Calculated properties

Q: What does r2SCAN meta-GGA give for Ba2SrPbTe3S [Pm, monoclinic]?
A: The highest zone-centre vibration of the computed cell is 168.7 cm⁻¹ and the energy of mixing from Ba2SrPbTe4 and Ba2SrPbS4 in the P2/m structure is 22.62 meV/atom.